Calculated properties

Compound	Space group	Case	Theory	d_min(Mo–P), q = +2 [Å]	Mo off-site displacement, q = +2 [Å]	d_min(Mo–P), q = +1 [Å]	Mo off-site displacement, q = +1 [Å]
InAl3P4	P-43m	Mo on Al's site, an ordered alloy	r2SCAN meta-GGA	2.36	0.01	2.39	0.01